compound, space group, case, theory, remark, result
In4NAs3, Amm2, "P substituting for As (site 1 of 2), 1 in 12", DFT-r2SCAN, -, a 4.101 Å; unit-cell edge length b 8.266 Å; c 11.64 Å; average distance from the dopant site to its 4 nearest neighbors 2.558 Å; lattice volume change on a per-atom basis -0.667 %
monoclinic LaSrO₄, "Cm, No. 8", -, DFT-r2SCAN, -, a 6.994 Å; unit-cell edge length b 4.094 Å; c 6.812 Å; ρ 4.982 g/cc; average nearest-neighbour interatomic distance 2.019 Å; lattice parameter β (conventional cell) 96.84 °
monoclinic OsY₄Br₄, "C2/c, No. 15", -, DFT-r2SCAN, -, a 12.65 Å; unit-cell edge length b 12.49 Å; c 6.596 Å
tetragonal ZnAg₅Sb, "P4/mmm, No. 123", "indium substituting for zinc (In_Zn), 25% In-doped", DFT-PBEsol, -, a 4.059 Å; c 8.008 Å; average distance from the dopant site to its 12 nearest neighbors 2.898 Å; lattice volume change on a per-atom basis 1.421 %
hexagonal AlPdLu, "P6̄2m, No. 189", -, DFT-r2SCAN, -, a 7.224 Å; c 3.762 Å; ρ 9.034 g/cc; average nearest-neighbour interatomic distance 2.728 Å; shortest interatomic distance d_min 2.593 Å
tetragonal InAu₅Mn, "P4/mmm, No. 123", -, DFT-PBEsol, doubtful, a 3.904 Å; c 8.476 Å; average nearest-neighbour interatomic distance 2.777 Å
AuCd-type PtNb, -, -, DFT-r2SCAN, -, a 4.625 Å; unit-cell edge length b 2.789 Å; c 5.029 Å; ρ 14.74 g/cc; average nearest-neighbour interatomic distance 2.789 Å; mean nearest-neighbour (NN) distance of platinum for a coordination number of 12 2.840 Å
orthorhombic WCaSr₂N₄, "Pmn2₁, No. 31", -, DFT-r2SCAN, -, a 7.670 Å; unit-cell edge length b 6.861 Å; c 5.638 Å